We ran r2SCAN ΔSCF on HSE06 geometries on a C atom (bonded to 1 N at 1.62 Å and 4 Si at 1.84 to 1.88 Å; bonded to the added N; 1.7 Å into the 4H-SiC from the interface at the Si face (0001) of 4H-SiC) at a C dangling bond (backed by three Si, a C adatom over a second-layer C) with N in place of the C (charge +2; 0.1 Å into the 4H-SiC from the interface at the Si face (0001) of 4H-SiC) in a stack of SiO2/4H-SiC (polar faces) (remark: atoms' shifts narrowly missed their lab check; one small model of the interface) and found that its ΔBE(C 1s) vs. the interior average of defect-free 4H-SiC is 2.36 eV.

When a C atom (in C6H5S; bonded to H and 2 C, and to O of the surface) of reacted PhSH (split into C6H5S (on O and Ru) and H (on Ru)) on (0001) face of ruthenium with 25% of its hcp hollows filled by oxygen in a 2×2 superstructure (coverage 0.99 per nm²) is calculated with RPBE ΔSCF on r2SCAN+rVV10 geometries (remark: not checked against measurements; other products may be lower), the core-level C 1s binding-energy shift (relative to C bonded to H and 2 C in gaseous PhSH, C-C 1.39 to 1.40 Å, after adding the adsorbate-free surface's work function) is 0.47 eV.

We ran RPBE ΔSCF on r2SCAN+rVV10 geometries on a C atom (in C2H6Al; bonded to 3 H and Al, and to Rh of the surface) of the adsorbed product of the step AlMe3 → AlMe2* + Me* on pristine Rh(111) (coverage 1.01 per nm²) (remark: not checked against measurements; the product may have lower forms) and found that its ΔBE(C 1s) vs. C bonded to 3 H and Al in AlMe3(g) (adsorbate-free surface work function added) is -0.84 eV.

We ran HSE06 ΔSCF on r2SCAN+rVV10 geometries on a C atom (in C5H7O2; bonded to 3 H and C; one of 2 alike) of reacted acetylacetone (enol) (split into C5H7O2 (on Y) and H (on O)) on bare bixbyite Y2O3(111) (coverage 0.52 per nm²) (remark: not checked against measurements; other products may be lower) and found that its C 1s chemical shift relative to C bonded to 3 H and C in gas-phase Hacac, mean of 2 such atoms is -0.63 eV.

We ran r2SCAN ΔSCF on r2SCAN+rVV10 geometries on a C atom (in C2CoNO3; bonded to O and Co; one of 2 alike) of the adsorbed product of the step Co(CO)3(NO) → Co(CO)2(NO)* + CO on hydroxylated m-HfO2(-111) slab with 2.3 singly coordinated and 2.3 bridge-bonded OH groups per nm² of surface (coverage 0.76 per nm²) (remark: not checked against measurements; the product may have lower forms; less sure, as electrons probably drifted into a level that the hole pulls down) and found that its C 1s core-level shift with respect to the C atom bound to O and Co in gaseous Co(CO)3(NO) is -1.83 eV and its final-state term of the C 1s core-level binding energy shift relative to the free Co(CO)3(NO) molecule, C bonded to O and Co is -1.27 eV.

When a C atom (bonded to 3 H and O) of intact adsorbed MeOH on α-quartz SiO2(0001) with 9.7 F per nm² (coverage 0.70 per nm²) is calculated with r2SCAN ΔSCF on r2SCAN+rVV10 geometries (remark: not checked against measurements), the C 1s binding energy shift relative to C bonded to 3 H and O in gas-phase methanol is 0.61 eV, the initial-state part of the C 1s shift (relative to C bonded to 3 H and O in gaseous MeOH) is 1.45 eV and the final-state (screening) part of the C 1s shift (relative to C bonded to 3 H and O in gaseous MeOH) is -0.84 eV.

We ran r2SCAN ΔSCF on r2SCAN+rVV10 geometries on a C atom (bonded to 3 H and C; 2.3 Å above the adsorbate-free surface's top heavy atom) of intact adsorbed Hf(NEtMe)4 on amorphous Al2O3 surface at a coverage of 7.2 OH per nm² (coverage 0.45 per nm²) (remark: not checked against measurements; one small patch, and a learned potential made the glass; the surface is metastable, as it has a lower form; at best metastable, as a reacted form is lower) and found that its C 1s XPS chemical shift with respect to C bonded to 3 H and one C in gaseous tetrakis(ethylmethylamido)hafnium is -0.47 eV, its initial-state part of the C 1s binding-energy shift relative to C bonded to 3 H and C in gas-phase Hf(NEtMe)4 is 0.13 eV and its final-state part of the C 1s binding-energy shift vs. C bonded to 3 H and C in gas-phase Hf(NEtMe)4 is -0.60 eV.

We ran PBEsol ΔSCF on r2SCAN+rVV10 geometries on a C atom (in C2H6Al; bonded to 3 H and Al; one of 2 alike) of the adsorbed product of the step AlMe3 → AlMe2* + Me* on bare TiN(100) (coverage 0.86 per nm²) (remark: not checked against measurements; the program warned about the relaxation's electronic state; the product may have lower forms) and found that its ΔBE(C 1s) vs. C bonded to 3 H and Al in AlMe3(g) (adsorbate-free surface work function added) is -2.41 eV.

We ran r2SCAN ΔSCF on r2SCAN+rVV10 geometries on a C atom (bonded to 2 H, C and Al, and to Ga of the surface) of intact adsorbed AlEt3 on clean GaAs(110) slab (coverage 0.74 per nm²) (remark: not checked against measurements; partly dissociated, with a bond stretched by over 18%) and found that its ΔEB(C 1s) with C bonded to 2 H, C and Al in gas-phase AlEt3 as zero is -0.28 eV, its initial-state contribution to the C 1s core-level shift relative to C bonded to 2 H, C and Al in gaseous AlEt3 is 1.91 eV and its ΔEFS, final-state C 1s shift relative to C with 2 H, C and Al neighbours in free triethylaluminium is -2.19 eV.

We ran r2SCAN ΔSCF on r2SCAN+rVV10 geometries on a C atom (bonded to O and 2 C, and to C of the surface; one of 2 alike) of intact adsorbed acetylacetone (enol) on bare 4H-polytype SiC(11-20) (coverage 0.93 per nm²) (remark: not checked against measurements; at best metastable, as a reacted form is lower) and found that its ΔEB(C 1s) relative to C bonded to O and 2 C in the free Hacac molecule, C–O 1.25 Å, C–C 1.43–1.50 Å is -1.03 eV, its initial-state part of the C 1s shift (relative to C bonded to O and 2 C in gaseous Hacac, C-O 1.25 Å, C-C 1.43 to 1.50 Å) is 0.90 eV and its final-state (screening) part of the C 1s shift (relative to C bonded to O and 2 C in gaseous Hacac, C-O 1.25 Å, C-C 1.43 to 1.50 Å) is -1.93 eV.

We ran PBEsol ΔSCF on r2SCAN+rVV10 geometries on a C atom (bonded to O and 2 Co, and to N of the surface) of intact adsorbed dicobalt hexacarbonyl tert-butylacetylene on clean β-Si3N4(0001) slab (coverage 0.67 per nm²) (remark: not checked against measurements; the surface is metastable, as it has a lower form; partly dissociated, with a bond stretched by over 18%; at best metastable, as a reacted form is lower; a bond of the surface opens; less sure, as electrons probably drifted into a level that the hole pulls down) and found that its core-level C 1s binding-energy shift (relative to C bonded to O and Co in gaseous CCTBA, a mean over 6 such atoms) is -1.16 eV.

When a C atom (in C4H10N; bonded to 2 H, N and C; one of 2 alike) of the adsorbed product of the step SiH2(NEt2)2 → SiH2(NEt2)* + NEt2* on bare Ge(100) in the p(2×2) buckled-dimer reconstruction (coverage 0.78 per nm²) is calculated with r2SCAN ΔSCF on r2SCAN+rVV10 geometries (remark: not checked against measurements; the product may have lower forms), the C 1s binding energy shift relative to gas-phase SiH2[N(C2H5)2]2 (C bonded to 2 H, N and C) is -0.99 eV, the initial-state part of the C 1s shift (relative to C bonded to 2 H, N and C in gaseous SiH2(NEt2)2) is 0.67 eV and the final-state (screening) part of the C 1s shift (relative to C bonded to 2 H, N and C in gaseous SiH2(NEt2)2) is -1.66 eV.

When a C atom (bonded to 3 H and C; one of 4 alike) of intact adsorbed SiH3(NiPr2) on bare monoclinic ZrO2(-111) (coverage 0.75 per nm²) is calculated with r2SCAN ΔSCF on r2SCAN+rVV10 geometries (remark: not checked against measurements), the C 1s BE shift (reference: C attached to C and 3 H in SiH3(NiPr2) vapor) is -0.81 eV, the initial-state C 1s CLS vs. C with 3 H and one C as nearest neighbors in SiH3(NiPr2) vapor is 0.15 eV and the C 1s final-state shift vs. C with 3 H and one C as nearest neighbors in SiH3(NiPr2) vapor is -0.96 eV.

We ran PBEsol ΔSCF on r2SCAN+rVV10 geometries on a C atom (in C12H33HfN4; bonded to 3 H and N; one of 4 alike) of reacted Hf(NEtMe)4 (turned into C12H33HfN4 (with H from the slab, on O)) on Si(100)-(2×1), with one OH and one H on each dimer, and every OH on the same side of the row (coverage 0.42 per nm²) (remark: not checked against measurements; the surface is metastable, as it has a lower form; other products may be lower) and found that its core-level C 1s binding-energy shift relative to C bonded to 3 H and N in gaseous Hf(NEtMe)4, a mean over 4 such atoms is -1.34 eV.

We ran r2SCAN ΔSCF on r2SCAN+rVV10 geometries on a C atom (in C5HF6O2; bonded to O and 2 C; one of 2 alike) of reacted hexafluoroacetylacetone (enol) (split into C5HF6O2 (on Ti) and H (on O)) on bare anatase TiO2(101) (coverage 0.86 per nm²) (remark: not checked against measurements; other products may be lower; less sure, as electrons probably drifted into a level that the hole pulls down) and found that its core-level C 1s binding-energy shift (relative to C bonded to O and 2 C in gaseous Hhfac, a mean over 2 such atoms) is -1.49 eV and its final-state (screening) part of the C 1s shift (relative to C bonded to O and 2 C in gaseous Hhfac, a mean over 2 such atoms) is -1.55 eV.

When a C atom (bonded to 3 H and Ga, and to W of the surface; one of 2 alike) of intact adsorbed GaMe3 on pristine W(110) (coverage 0.88 per nm²) is calculated with RPBE ΔSCF on r2SCAN+rVV10 geometries (remark: not checked against measurements; at best metastable, as a reacted form is lower), the ΔBE(C 1s) vs. C bonded to 3 H and Ga in GaMe3(g) (adsorbate-free surface work function added) is -1.42 eV.

We ran PBEsol ΔSCF on r2SCAN+rVV10 geometries on a C atom (in C8H20N2OTa; bonded to N and 3 C) of the adsorbed product of the step O-Ta(NtBu)(NEt2)2* + H2O → O-Ta(NtBu)(NEt2)(OH)* + HNEt2 (earlier: Ta(NtBu)(NEt2)3 binds at O-H and loses NEt2 as HNEt2) on amorphous Ta2O5 surface at a coverage of 4.7 OH per nm² (coverage 0.79 per nm²) (remark: not checked against measurements; one small patch, and a learned potential made the glass; the surface is metastable, as it has a lower form; the product may have lower forms) and found that its core-level C 1s binding-energy shift (relative to C bonded to N and 3 C in gaseous Ta(NtBu)(NEt2)3) is -0.50 eV.

We ran r2SCAN ΔSCF on r2SCAN+rVV10 geometries on a C atom (in C5HF6O2, which has no bond to the surface; bonded to 3 F and C; one of 2 alike) of reacted hexafluoroacetylacetone (enol) (split into C5HF6O2 (with no bond to the surface) and H (on N)) on AlN(0001) with 75% NH2 and 25% NH3 on the top-layer Al sites (coverage 1.00 per nm²) (remark: not checked against measurements; the slab has an unscreened polarization field; other products may be lower) and found that its carbon 1s core-level shift relative to C bonded to 3 F and C in hexafluoroacetylacetone vapour, averaged over 2 such atoms is -3.07 eV, its initial-state part of the C 1s shift (relative to C bonded to 3 F and C in gaseous Hhfac, a mean over 2 such atoms) is -2.04 eV and its final-state (screening) part of the C 1s shift (relative to C bonded to 3 F and C in gaseous Hhfac, a mean over 2 such atoms) is -1.03 eV.

When a C atom (in C8H20N2Si; bonded to H, N and C, and to 3 Mo of the surface) of reacted SiH2(NEt2)2 (split into C8H21N2Si (on Mo) and H (on Mo)) on bare Mo(110) (coverage 0.65 per nm²) is calculated with RPBE ΔSCF on r2SCAN+rVV10 geometries (remark: not checked against measurements; other products may be lower), the core-level C 1s binding-energy shift (relative to C bonded to 2 H, N and C in gaseous SiH2(NEt2)2, after adding the adsorbate-free surface's work function) is -1.39 eV.

When a C atom (bonded to H and 2 C; one of 5 alike) of intact adsorbed PhSH on bare Cu(111) (coverage 1.14 per nm²) is calculated with r2SCAN ΔSCF on r2SCAN+rVV10 geometries (remark: not checked against measurements), the core-level C 1s binding-energy shift (relative to C bonded to H and 2 C in gaseous PhSH, a mean over 5 such atoms, after adding the adsorbate-free surface's work function) is -0.84 eV, the initial-state part of the C 1s shift (relative to C bonded to H and 2 C in gaseous PhSH, a mean over 5 such atoms, after adding the adsorbate-free surface's work function) is 1.44 eV and the final-state (screening) part of the C 1s shift (relative to C bonded to H and 2 C in gaseous PhSH, a mean over 5 such atoms, after adding the adsorbate-free surface's work function) is -2.28 eV.

When a C–C defect pair (C_B–C_N) in h-BN (at the measured lattice, charge 0, atom: C with 1 C at 1.37 Å and 2 N at 1.41 Å, part of the defect) is calculated with PBEsol ΔSCF on r2SCAN geometries (remark: such values missed their lab check), the C 1s BE shift referenced to the carbon-on-nitrogen defect with charge -1 is 6.77 eV.

When a C atom (in C8H20N2OTa; bonded to N and 3 C) of the adsorbed product of the step O-Ta(NtBu)(NEt2)2* + H2O → O-Ta(NtBu)(NEt2)(OH)* + HNEt2 (earlier: Ta(NtBu)(NEt2)3 binds at O-H and loses NEt2 as HNEt2) on amorphous InGaZnO4 surface at a coverage of 6.9 OH per nm² (coverage 0.86 per nm²) is calculated with PBEsol ΔSCF on r2SCAN+rVV10 geometries (remark: not checked against measurements; one small patch, and a learned potential made the glass; the surface is metastable, as it has a lower form; the product may have lower forms), the core-level C 1s binding-energy shift (relative to C bonded to N and 3 C in gaseous Ta(NtBu)(NEt2)3) is -0.83 eV.

We ran PBEsol ΔSCF on r2SCAN+rVV10 geometries on a C atom (in C4H12NSi; bonded to 3 H and C; one of 2 alike) of the adsorbed product of the step O-H* + SiH2(NEt2)2 → O-SiH2(NEt2)* + HNEt2 on hydroxylated (111) surface of bixbyite-type In2O3 with a bridging OH coverage of 3.4 nm⁻² (coverage 0.56 per nm²) (remark: not checked against measurements; the product may have lower forms) and found that its C 1s XPS binding-energy shift relative to C bonded to 3 H and C in gaseous bis(diethylamino)silane (BDEAS) is -1.15 eV.

We ran r2SCAN ΔSCF on r2SCAN+rVV10 geometries on a C atom (bonded to H, 2 C and Ru, and to Ru of the surface) of intact adsorbed (2,4-dimethylpentadienyl)(ethylcyclopentadienyl)ruthenium on clean RuAl(110) slab (coverage 1.00 per nm²) (remark: not checked against measurements; partly dissociated, with a bond stretched by over 18%) and found that its core-level C 1s binding-energy shift (relative to C bonded to H, 2 C and Ru in gaseous Ru(EtCp)(dmpd), 1.42, 1.43 and 2.20 Å from its heavy neighbours, after adding the adsorbate-free surface's work function) is -0.21 eV, its initial-state part of the C 1s shift (relative to C bonded to H, 2 C and Ru in gaseous Ru(EtCp)(dmpd), 1.42, 1.43 and 2.20 Å from its heavy neighbours, after adding the adsorbate-free surface's work function) is 2.12 eV and its final-state (screening) part of the C 1s shift (relative to C bonded to H, 2 C and Ru in gaseous Ru(EtCp)(dmpd), 1.42, 1.43 and 2.20 Å from its heavy neighbours, after adding the adsorbate-free surface's work function) is -2.33 eV.

We ran PBEsol ΔSCF on r2SCAN+rVV10 geometries on a C atom (bonded to H and 2 C, and to N of the surface) of intact adsorbed RuCp2 on clean GaN(10-10) slab (coverage 1.01 per nm²) (remark: not checked against measurements; partly dissociated, with a bond stretched by over 18%) and found that its core-level C 1s binding-energy shift (relative to C bonded to H, 2 C and Ru in gaseous RuCp2) is 0.42 eV.